Formula; Space group; Case; Functional; Remark; Result
single Mo atom adsorbed on Zn(0001); -; -; transition-state theory on PBEsol with r²SCAN+rVV10's prefactor; "the same calculation in r2SCAN+rVV10 missed its lab check on barriers; functionals disagree on its spin"; "Γ_hop per path in the easiest direction at 25 °C 0.0052 s⁻¹; Γ_hop per path in the easiest direction at 100 °C 7.1 s⁻¹; Γ_hop per path in the easiest direction at 250 °C 26000 s⁻¹; Γ_hop per path in the easiest direction at 400 °C 2.5e+06 s⁻¹"
cyclo[CH(SiI3)CHCHCHCH] adsorbed on Si-terminated C49-TiSi2(021) (axes a < c < b); -; -; rev-vdW-DF2; -; "ΔZPE of adsorption 0.02 eV; q_ads (Bader) -1.10 e; ΔΦ (after minus before adsorption) at one adsorbate per 1.36 nm² -0.37 eV; wavenumber of the stiffest harmonic adsorbate mode 3080 1/cm"
an extra Ru atom in amorphous Zr2Al2O7; -; charge +2, mean over cells; HSE06 on r²SCAN geometries; "not checked against measurements; a learned potential made the glass; a lower path may be missing"; migration energy barrier to a distance of 10 Å, referenced to the lowest site 3.66 eV
antipolar Pbca phase of ZrO₂ with Gd substituted on 6.25% of the cation sites and 1.56% of the O sites vacant for charge compensation; -; in-plane cell vectors of the polar phase's (001) plane scaled by 0% biaxial strain, own orientation of lowest energy, one special quasi-random Zr₃₀Gd₂O₆₃ cell; r²SCAN+rVV10; not checked against measurements; "smallest of the three pseudocubic lattice parameters 5.062 angstrom; intermediate pseudocubic lattice constant 5.088 angstrom; longest pseudocubic lattice parameter 5.277 angstrom"
monoclinic ZrO2; P21/c; Ba on Zr's site, charge -2; DFT-r2SCAN; HSE06 may give another structure; "mean Bader charge on 2 Zr atoms at 3.5 Å from the defect centre 2.65 e; Bader charge of one O atom 3.5 Å from the defect center -1.32 e; mean Bader charge on 2 Zr atoms at 3.6 Å from the defect centre 2.65 e; mean Bader charge on 2 O atoms at 3.6 Å from the defect centre -1.33 e; Bader charge of one Zr atom 4.0 Å from the defect center 2.62 e; Bader charge of one O atom 4.7 Å from the defect center -1.34 e"
clean surface of InGaZnO₄ in the amorphous phase; -; "surface In atom (bonded to 3 O, and to Ru of the adsorbate; 0.7 Å below the adsorbate-free surface's top heavy atom) beside intact adsorbed RuCp2, surface coverage 0.86 nm⁻²"; r²SCAN+rVV10; "one small patch, and a learned potential made the glass; a bond of the surface opens"; "d_min(In–O) 2.01 angstrom; maximum bond distance r_max(In–O) 2.09 angstrom; interatomic distance of the In-Ru bond (substrate to adsorbate) 2.82 angstrom"
loss of one I atom from adsorbed SiFI₂ to the Co/Si-terminated CoSi(100) surface, leaving SiFI* and I*; -; -; r²SCAN+rVV10//rev-vdW-DF2; "the same calculation in rev-vdW-DF2 missed its lab check; the slab's lower magnetic state isn't used"; transition-state energy relative to the adsorbed reactant 0.26 eV
Σ19 (331)[11̄0] symmetric tilt grain boundary in fcc Cu; -; -; DFT-PBEsol; not checked against measurements; work of separation (W_sep) 2.87 J m⁻²
β-silicon nitride; -; P–C defect pair (PSi–CSi), charge 0, C1 symmetry, local vibrational mode: the 3rd highest of 4, mostly of atoms other than the defect's P and C, in a phonon gap; HSE06 at r²SCAN's lattice; its lab check passed, but had no case like this; vibrational frequency in the harmonic approximation 821 1/cm
clean Si(001)-2×1, with one Ga atom in the nearest like top site that isn't bonded to the site; -; reaction BH3(g) → BH2* + H* (dissociative adsorption) at the two atoms of one dimer (bare Si and bare Si), 2.36 nm² cell; HSE06-D3(BJ)//r²SCAN+rVV10; not checked against measurements; "E_ads before reaction (negative = bound) -2.16 eV; overall reaction energy, from the separated reactants to the product -2.10 eV"
Ir(acac)(CO)₂ + BH₃ → IrH(CO)₂ + BH₂OC(CH₃)(CHC(CH₃)(O)) (ligand exchange, gas phase); -; acac: acetylacetonate; PW6B95-D3(BJ)//ωB97X-D3(BJ); not checked against measurements; ΔH_rxn at 298 K -0.6 kJ mol⁻¹
gaseous Fe(C2H4)(CO)3; -; name: tricarbonyl(ethylene)iron; binary-encounter-Bethe (BEB) theory on Hartree-Fock orbitals with an ωB97M-V threshold; "not checked against measurements; Hartree-Fock's electronic state may differ from DFT's; a ground state's spin is unsure"; "total electron impact ionisation cross-section at 50 eV 13.4 Å²; total electron impact ionisation cross-section at 70 eV 14.9 Å²; total electron impact ionisation cross-section at 100 eV 15.3 Å²; total electron impact ionisation cross-section at 200 eV 13.2 Å²; total electron impact ionisation cross-section at 500 eV 8.35 Å²; total electron impact ionisation cross-section at 1000 eV 5.23 Å²"